Simulation summary

When V_Zn⁰ in La₁₃Zn₂ in P1̄ (supercell of 30 atoms) is calculated with HISS, the near-Fermi-level density of states (DOS, window half-width ≈ 0.4 eV) is 1.097 states/eV per atom.

We ran rev-vdW-DF2 on Al₃N₂As in P3m1 and found that its near-Fermi-level density of states (DOS, window half-width ≈ 0.4 eV) is 0.125 states/eV per atom.

We ran r2SCAN+rVV10 on Nb₃B₄ in Immm and found that its near-Fermi-level density of states (DOS, window half-width ≈ 0.4 eV) is 0.286 states/eV per atom.

We ran DFT-PBEsol on Ti₄NiAg in P4/mmm and found that its near-Fermi-level density of states (DOS, window half-width ≈ 0.4 eV) is 0.761 states/eV per atom, its modulus of rigidity (Hill average) is 58.99 GPa, its Hill-averaged Young's modulus is 155.0 GPa, its single-crystal elastic constant C11 is 230.6 GPa, its single-crystal elastic constant C12 is 71.28 GPa and its single-crystal elastic constant C13 is 119.6 GPa.

We ran DFT-PBEsol on Au substituting for Pd (4-fold site) in Y2Pd3RhGe4 in C222 (1 in 9) (remark: doubtful: it relaxed to a cell whose proportions differ from the given one's by over 8%) and found that its near-Fermi-level density of states (DOS, window half-width ≈ 0.4 eV) is 0.495 states/eV per atom.

When ordered Hf₀.₆₂₅Zr₀.₃₇₅C in P3m1 is calculated with DFT-PBEsol, the near-Fermi-level density of states (DOS, window half-width ≈ 0.4 eV) is 0.165 states/eV per atom.

We ran DFT-r2SCAN on Ge_W in hP12-WB₂ (sublattice concentration 1/16) and found that its near-Fermi-level density of states (DOS, window half-width ≈ 0.4 eV) is 0.291 states/eV per atom.

We ran DFT-r2SCAN on a neutral Al interstitial in HfZr3Al2C2 in P3m1 (32-atom cell) and found that its near-Fermi-level density of states (DOS, window half-width ≈ 0.4 eV) is 0.303 states/eV per atom.

We ran LAK on ordered Sr₀.₅Ca₀.₅Ag₃ in Pmm2 and found that its near-Fermi-level density of states (DOS, window half-width ≈ 0.4 eV) is 0.379 states/eV per atom.

We ran DFT-r2SCAN on V_In⁰ (9-fold site) in IrIn₅ in I4/mcm (supercell of 24 atoms) and found that its near-Fermi-level density of states (DOS, window half-width ≈ 0.4 eV) is 0.363 states/eV per atom.

When Pb_In (6-fold site) in In₃Bi₃S₈ in R3̄m (sublattice concentration 1/6) is calculated with WC, the near-Fermi-level density of states (DOS, window half-width ≈ 0.4 eV) is 0.196 states/eV per atom.

We ran DFT-r2SCAN on Pd₃SbO₈ in R3̄m and found that its near-Fermi-level density of states (DOS, window half-width ≈ 0.4 eV) is 0.453 states/eV per atom.

When Ta₂Ni₃Al in P6₃/mmc is calculated with DFT-HSE06, the near-Fermi-level density of states (DOS, window half-width ≈ 0.4 eV) is 0.782 states/eV per atom.

When Cu substituting for Ru (site 1 of 4) in Ru7Ir3 in P-6m2 (4.76% Cu) is calculated with r2SCAN+rVV10, the near-Fermi-level density of states (DOS, window half-width ≈ 0.4 eV) is 0.859 states/eV per atom.

We ran DFT-r2SCAN on CaCuPtGe₂ in I4̄m2 and found that its near-Fermi-level density of states (DOS, window half-width ≈ 0.4 eV) is 0.420 states/eV per atom.

When CaMg₅Sc₄ in P4/mmm is calculated with DFT (LDA), the near-Fermi-level density of states (DOS, window half-width ≈ 0.4 eV) is 1.113 states/eV per atom.

We ran DFT-r2SCAN on V_Ga⁰ (site 5 of 5) in Y₂PdGa₇ in P4̄m2 (supercell of 30 atoms) and found that its near-Fermi-level density of states (DOS, window half-width ≈ 0.4 eV) is 0.309 states/eV per atom.

We ran DFT (LDA) on Ca2Ni4PAs3 in C222 and found that its near-Fermi-level density of states (DOS, window half-width ≈ 0.4 eV) is 0.556 states/eV per atom.

We ran r2SCAN+rVV10 on a neutral Sn vacancy (next to 2 Cu and 6 Ni) in AgCuNiSn in R-3m (32-atom cell) and found that its near-Fermi-level density of states (DOS, window half-width ≈ 0.4 eV) is 0.412 states/eV per atom.

We ran DFT-PBEsol on Sc₂Ti₂N₃ in P1̄ and found that its near-Fermi-level density of states (DOS, window half-width ≈ 0.4 eV) is 0.404 states/eV per atom.

We ran MGGAC on Lu_In in NaCl-type InTe (sublattice concentration 1/16) and found that its near-Fermi-level density of states (DOS, window half-width ≈ 0.4 eV) is 0.410 states/eV per atom.

We ran DFT-r2SCAN on Sc₄AlBiN₂ in Amm2 and found that its near-Fermi-level density of states (DOS, window half-width ≈ 0.4 eV) is 0.459 states/eV per atom.

When Ge_Fe in tetragonal Fe₂B (sublattice concentration 1/16) is calculated with EV93, the near-Fermi-level density of states (DOS, window half-width ≈ 0.4 eV) is 0.649 states/eV per atom, the near-EF spin polarization is -35.49 %, the total spin moment per cell is 29.97 μ_B and the largest local spin magnetic moment μ_spin is 2.252 μ_B.

When Hᵢ⁰ in Nb₂Mo₃ in P4/mmm (supercell of 40 atoms) is calculated with r2SCAN+rVV10, the near-Fermi-level density of states (DOS, window half-width ≈ 0.4 eV) is 0.550 states/eV per atom.

We ran r2SCAN+SOC on Mgᵢ⁰ in SrMgPt₂Si₂ in P3̄m1 (supercell of 54 atoms) and found that its near-Fermi-level density of states (DOS, window half-width ≈ 0.4 eV) is 0.337 states/eV per atom.

When Fᵢ⁰ in Hf₄TaSe₅Te₅ in P3m1 (supercell of 45 atoms) is calculated with r2SCAN+D3(BJ) (remark: doubtful: the cells may differ in a second way, such as a distortion that only some of them made, so their differences needn't come from the stated change), the near-Fermi-level density of states (DOS, window half-width ≈ 0.4 eV) is 0.226 states/eV per atom.

We ran r2SCAN+SOC on Cu_Pd in LaPd₂Ge in Pnma (sublattice concentration 1/16) and found that its near-Fermi-level density of states (DOS, window half-width ≈ 0.4 eV) is 0.398 states/eV per atom.

When MnRuNiAl in F-43m is calculated with DFT-PBEsol, the near-Fermi-level density of states (DOS, window half-width ≈ 0.4 eV) is 0.704 states/eV per atom, the near-EF spin polarization is 57.68 % and the largest local spin magnetic moment μ_spin is 3.056 μ_B.

When Oᵢ⁰ in tetragonal SrNbO₃ (supercell of 30 atoms) is calculated with DFT-HSE06, the near-Fermi-level density of states (DOS, window half-width ≈ 0.4 eV) is 0.202 states/eV per atom.

When a neutral Fe-on-In antisite in Ti6FeIn2 in P-62m (27-atom cell) is calculated with DFT-PBEsol, the near-Fermi-level density of states (DOS, window half-width ≈ 0.4 eV) is 1.267 states/eV per atom.

We ran DFT-PBEsol on a neutral Mn vacancy in Sc2Mn3Al in R-3m (24-atom cell) and found that its near-Fermi-level density of states (DOS, window half-width ≈ 0.4 eV) is 1.062 states/eV per atom.

When Ir substituting for Pt (next to 12 Pt) in RhPt4 in R-3m (1 in 28) is calculated with DFT-r2SCAN, the near-Fermi-level density of states (DOS, window half-width ≈ 0.4 eV) is 1.485 states/eV per atom.